First-principles data

| formula | system | theory | remark | result |
|---|---|---|---|---|
| a-In–Ga–Zn–O with cation ratio In:Ga:Zn = 2:1:1 | O atom (bonded to 1 In, 1 Ga and 2 Zn; to 1 In, 1 Ga and 1 Zn without the defect; 2.70 Å from the defect) at an O vacancy holding two H (charge 0; as two H on metals; the missing O was bonded to 3 In and 1 Zn; nearest metals In at 2.0 Å, In at 2.2 Å, In at 2.3 Å, Zn at 3.1 Å and Ga at 3.6 Å) | LAK on r2SCAN geometries | such values missed their lab check; a learned potential made the glass; the sign means little, as η is near 1 | quadrupole coupling C_Q of ¹⁷O -2.45 MHz |
| a-In–Ga–Zn–O with cation ratio In:Ga:Zn = 1:2:1 | O atom (bonded to 1 In and 2 Ga; 2.85 Å from the defect) at interstitial H (charge -1; as H on metal; nearest metals Zn at 1.8 Å, In at 1.9 Å, Zn at 2.8 Å, Ga at 3.0 Å and Zn at 3.2 Å) | r2SCAN | such values missed their lab check; a learned potential made the glass; usually not the lowest form at this charge; includes a lasting rearrangement of the glass | quadrupole coupling C_Q of ¹⁷O 5.26 MHz; field-gradient asymmetry η 0.72 |
| a-In–Ga–Zn–O with cation ratio In:Ga:Zn = 1:1:2 | O atom (bonded to 1 In, 1 Ga and 2 Zn; to 1 In, 1 Ga and 1 Zn without the defect; 3.56 Å from the defect) at interstitial H (charge -1; as a hydroxyl; nearest metals Zn at 2.4 Å, Zn at 2.5 Å, Zn at 2.6 Å, In at 2.8 Å and Zn at 3.1 Å) | HSE06 on r2SCAN geometries | such values missed their lab check; a learned potential made the glass; it may ionize in a larger cell; metals trap two of the electrons, and in HSE06 such forms are almost never as stable as charge +1 | quadrupole coupling C_Q of ¹⁷O 1.75 MHz |
| amorphous In-Ga-O with In:Ga = 1:1 | O atom (of a hydroxyl; neighbours Ga at 2.04 Å (which has 5 O), In at 2.09 Å (6 O); H at 0.982 Å; 0.98 Å from the defect) at interstitial H (charge +1; as a hydroxyl; nearest metals In at 2.7 Å, Ga at 2.7 Å, In at 2.7 Å, Ga at 2.8 Å and In at 2.9 Å) | LAK on r2SCAN geometries | such values missed their lab check; a learned potential made the glass; includes a lasting rearrangement of the glass | quadrupole coupling C_Q of ¹⁷O -5.66 MHz; field-gradient asymmetry η 0.74 |
| non-crystalline InGaZnO4 | O atom (bonded to 3 In and 1 Ga; 3.55 Å from the defect) at an O vacancy holding one H (charge +1; as H on metal; the missing O was bonded to 3 In and 1 Ga; nearest metals Ga at 1.9 Å, In at 2.2 Å, In at 2.4 Å, In at 2.6 Å and Ga at 3.6 Å) | HSE06 on r2SCAN geometries | such values missed their lab check; a learned potential made the glass | quadrupole coupling C_Q of ¹⁷O -2.15 MHz |
| non-crystalline In2O3 | O atom (bonded to 3 In; 3.28 Å from the defect) at an O vacancy (charge 0; the missing O was bonded to 4 In; nearest metals In at 1.6 Å, In at 2.1 Å, In at 2.1 Å and In at 2.7 Å) | LAK on r2SCAN geometries | such values missed their lab check; a learned potential made the glass; it may ionize in a larger cell | quadrupole coupling C_Q of ¹⁷O 5.01 MHz |
| a-In–Ga–Zn–O with cation ratio In:Ga:Zn = 3:1:2 | O atom (bonded to 1 Ga and 3 Zn at 1.88 to 2.10 Å), quenched, defect-free, sample ID 4 | HSE06 on r2SCAN geometries | such values missed their lab check; a learned potential made the glass; the sign means little, as η is near 1 | quadrupole coupling C_Q of ¹⁷O 3.27 MHz |
| a-In–Ga–Zn–O with cation ratio In:Ga:Zn = 3:1:1 | O atom (bonded to 2 In, 1 Ga and 1 Zn at 1.91 to 2.32 Å), quenched, defect-free, sample ID 1 | r2SCAN | such values missed their lab check; a learned potential made the glass | quadrupole coupling C_Q of ¹⁷O 2.69 MHz; field-gradient asymmetry η 0.76 |
| amorphous Ga-Zn-O with Ga:Zn = 2:1 | O atom (bonded to 3 Ga and 1 Zn; to 3 Ga without the defect; 2.45 Å from the defect) at interstitial H (charge -1; as H on metal; nearest metals Ga at 1.7 Å, Ga at 1.8 Å, Ga at 3.2 Å, Ga at 3.3 Å and Ga at 3.6 Å) | r2SCAN | such values missed their lab check; a learned potential made the glass; usually not the lowest form at this charge; includes a lasting rearrangement of the glass | quadrupole coupling C_Q of ¹⁷O -2.51 MHz; field-gradient asymmetry η 0.39 |
| a-In–Ga–Zn–O with cation ratio In:Ga:Zn = 4:2:3 | O atom (bonded to 1 In, 1 Ga and 1 Zn; 3.47 Å from the defect) at an O vacancy (charge 0; the missing O was bonded to 2 In and 2 Zn; nearest metals In at 2.1 Å, Zn at 2.1 Å, Zn at 2.6 Å, In at 3.2 Å and In at 3.5 Å) | r2SCAN | such values missed their lab check; a learned potential made the glass; it may ionize in a larger cell; includes a lasting rearrangement of the glass | quadrupole coupling C_Q of ¹⁷O 4.80 MHz; field-gradient asymmetry η 0.20 |
| a-In–Ga–Zn–O with cation ratio In:Ga:Zn = 5:1:6 | O atom (bonded to 2 In and 2 Zn; to 2 In and 1 Zn without the defect; 3.62 Å from the defect) at an O vacancy holding one H (charge -1; as H on metal; the missing O was bonded to 1 In, 1 Ga and 2 Zn; nearest metals Zn at 2.0 Å, In at 2.1 Å, Zn at 2.3 Å, Ga at 2.4 Å and Zn at 2.9 Å) | r2SCAN | such values missed their lab check; a learned potential made the glass; it may ionize in a larger cell; metals trap two of the electrons, and in HSE06 such forms are almost never as stable as charge +1 | quadrupole coupling C_Q of ¹⁷O -3.14 MHz; field-gradient asymmetry η 0.52 |
| a-In–Ga–Zn–O with cation ratio In:Ga:Zn = 1:3:2 | O atom (bonded to 2 Ga and 1 Zn; 2.71 Å from the defect) at an O vacancy holding two H (charge 0; as two H on metals; the missing O was bonded to 1 Ga and 3 Zn; nearest metals Ga at 1.8 Å, Zn at 2.0 Å, Zn at 2.2 Å, Zn at 2.2 Å and Ga at 3.0 Å) | LAK on r2SCAN geometries | such values missed their lab check; a learned potential made the glass | quadrupole coupling C_Q of ¹⁷O 4.42 MHz |
| amorphous In-Zn-O with In:Zn = 1:5 | O atom (bonded to 1 In and 3 Zn; 3.47 Å from the defect) at interstitial H (charge -1; as a hydroxyl; nearest metals Zn at 2.3 Å, Zn at 2.3 Å, Zn at 2.6 Å, Zn at 2.7 Å and Zn at 2.9 Å) | LAK on r2SCAN geometries | such values missed their lab check; a learned potential made the glass; it may ionize in a larger cell; metals trap two of the electrons, and in HSE06 such forms are almost never as stable as charge +1 | quadrupole coupling C_Q of ¹⁷O 2.99 MHz |
| a-In–Ga–Zn–O with cation ratio In:Ga:Zn = 5:1:3 | O atom (bonded to 3 In; 3.06 Å from the defect) at interstitial H (charge +1; as a hydroxyl; nearest metals In at 2.5 Å, In at 2.5 Å, In at 3.0 Å, In at 3.0 Å and In at 3.0 Å) | HSE06 on r2SCAN geometries | such values missed their lab check; a learned potential made the glass | quadrupole coupling C_Q of ¹⁷O 6.65 MHz |
| amorphous In-Ga-Zn oxide (In:Ga:Zn = 4:1:1) | O atom (bonded to 3 In and 1 Zn at 2.00 to 2.29 Å), defect-free, quenched sample 1 | r2SCAN | such values missed their lab check; a learned potential made the glass | quadrupole coupling C_Q of ¹⁷O -2.12 MHz; field-gradient asymmetry η 0.84 |
| amorphous In-Ga-O with In:Ga = 1:2 | O atom (bonded to 2 In and 1 Ga; 3.72 Å from the defect) at interstitial H (charge +1; as a hydroxyl; nearest metals Ga at 2.5 Å, In at 2.6 Å, In at 2.6 Å, In at 2.9 Å and In at 2.9 Å) | LAK on r2SCAN geometries | such values missed their lab check; a learned potential made the glass; includes a lasting rearrangement of the glass | quadrupole coupling C_Q of ¹⁷O 3.95 MHz |
| amorphous In-Ga oxide (In:Ga = 1:5) | O atom (bonded to 3 Ga at 1.82 to 2.04 Å), defect-free, quenched sample 1 | HSE06 on r2SCAN geometries | such values missed their lab check; a learned potential made the glass | quadrupole coupling C_Q of ¹⁷O 5.94 MHz |
| non-crystalline Ga2O3 | O atom (bonded to 3 Ga; 2.59 Å from the defect) at interstitial H (charge -1; as H on metal; nearest metals Ga at 1.6 Å, Ga at 2.5 Å, Ga at 2.6 Å, Ga at 2.8 Å and Ga at 3.7 Å) | r2SCAN | such values missed their lab check; a learned potential made the glass; usually not the lowest form at this charge; includes a lasting rearrangement of the glass | quadrupole coupling C_Q of ¹⁷O 5.18 MHz; field-gradient asymmetry η 0.57 |
| amorphous In-Ga-Zn oxide (In:Ga:Zn = 1:1:4) | O atom (bonded to 4 Zn; 3.02 Å from the defect) at an O vacancy holding one H (charge +1; as H on metal; the missing O was bonded to 4 Zn; nearest metals Zn at 2.0 Å, Zn at 2.0 Å, Zn at 2.0 Å, Zn at 3.0 Å and Zn at 3.4 Å) | r2SCAN | such values missed their lab check; a learned potential made the glass; the sign means little, as η is near 1 | quadrupole coupling C_Q of ¹⁷O -1.66 MHz; field-gradient asymmetry η 0.96 |
| amorphous In-Ga-Zn oxide (In:Ga:Zn = 1:3:6) | O atom (bonded to 1 In, 1 Ga and 1 Zn; 3.21 Å from the defect) at an O vacancy holding one H (charge +1; as H on metal; the missing O was bonded to 1 In, 2 Ga and 1 Zn; nearest metals Ga at 1.8 Å, Zn at 1.9 Å, In at 2.6 Å, Ga at 2.9 Å and Ga at 3.3 Å) | LAK on r2SCAN geometries | such values missed their lab check; a learned potential made the glass; includes a lasting rearrangement of the glass | quadrupole coupling C_Q of ¹⁷O 5.70 MHz |
| amorphous In-Ga-Zn oxide (In:Ga:Zn = 2:2:1) | O atom (bonded to 2 In, 1 Ga and 1 Zn at 1.87 to 2.59 Å), defect-free, quenched sample 2 | HSE06 on r2SCAN geometries | such values missed their lab check; a learned potential made the glass | quadrupole coupling C_Q of ¹⁷O -3.35 MHz |
| amorphous Ga-Zn-O with Ga:Zn = 5:1 | O atom (bonded to 3 Ga; 2.51 Å from the defect) at an O vacancy (charge 0; the missing O was bonded to 2 Ga and 1 Zn; nearest metals Ga at 1.6 Å, Ga at 1.8 Å, Zn at 2.5 Å, Ga at 3.0 Å and Ga at 3.3 Å) | HSE06 on r2SCAN geometries | such values missed their lab check; a learned potential made the glass | quadrupole coupling C_Q of ¹⁷O 4.39 MHz |
| amorphous In-Ga-Zn oxide (In:Ga:Zn = 2:1:2) | O atom (bonded to 3 In; 3.49 Å from the defect) at an O vacancy holding two H (charge +2; as one H on metal and a hydroxyl; the missing O was bonded to 1 In, 1 Ga and 2 Zn; nearest metals Zn at 1.8 Å, Zn at 2.0 Å, Ga at 2.2 Å, In at 2.9 Å and Zn at 3.3 Å) | r2SCAN | such values missed their lab check; a learned potential made the glass | quadrupole coupling C_Q of ¹⁷O 4.09 MHz; field-gradient asymmetry η 0.73 |
| amorphous In-Zn-O with In:Zn = 2:1 | O atom (bonded to 2 In and 2 Zn; 2.79 Å from the defect) at interstitial H (charge -1; as H on metal; nearest metals Zn at 1.6 Å, Zn at 1.7 Å, In at 3.0 Å, Zn at 3.3 Å and In at 3.4 Å) | HSE06 on r2SCAN geometries | such values missed their lab check; a learned potential made the glass; usually not the lowest form at this charge | quadrupole coupling C_Q of ¹⁷O 0.70 MHz |
| amorphous In-Zn oxide (In:Zn = 1:3) | O atom (bonded to 1 In and 3 Zn; 2.65 Å from the defect) at interstitial H (charge +1; as a hydroxyl; nearest metals Zn at 2.3 Å, Zn at 2.3 Å, Zn at 2.5 Å, Zn at 2.5 Å and In at 2.6 Å) | LAK on r2SCAN geometries | such values missed their lab check; a learned potential made the glass | quadrupole coupling C_Q of ¹⁷O 2.84 MHz |